Simulation summary

gaseous ZnClI, name: chloroiodozinc
functional: r²SCAN-D4//ωB97X-D3(BJ)
remark: not checked against measurements; probably a little low, as the bonds to iodine come out too short
EA (vertical): 0.41 eV
vertical photodetachment energy of the anion: 2.45 eV